Calculated properties

| Compound | Symmetry | System | Method | Remark | Result |
|---|---|---|---|---|---|
| lithium bismuthide (Li3Bi) | Immm | - | DFT-r2SCAN | doubtful | electron effective mass m* 0.33 m0 |
| Cs2SiS3 | C2/m | -2.25% strain applied along the [010] axis | SCAN+rVV10 | - | volume per atom 32.0 A^3/atom |
| GaB3Sb3As | Pmm2 | - | LAK | - | volume per atom 20.1 A^3/atom |
| InBSb2 | P-4m2 | -2% strain applied along the [100] axis | TM | - | N(E) within ~0.2 eV of EF 0.152 states/eV per atom; energy relative to the unstrained structure 1.531 meV/atom; uniaxial stress σ (positive in tension) -0.964 GPa |
| ZrTiSe4 | P2/m | -2% uniaxial strain along [010] | r2SCAN+D3(BJ) | - | N(E) within ~0.2 eV of EF 0.108 states/eV per atom; energy relative to the unstrained structure 3.417 meV/atom; uniaxial stress σ (positive in tension) -2.265 GPa |
| antiperovskite Gd3AlC | - | (001) biaxial strain, ε = -1.2% | HSEsol | without LO-TO splitting | top zone-centre optical mode 275 cm⁻¹ |
| Ca2VO3 | C2/m | - | DFT-HSE06 | - | formation energy from the elements -2.81 eV/atom |
| Mo8CrW | P-1 | - | DFT-r2SCAN | - | volume per atom 15.3 A^3/atom |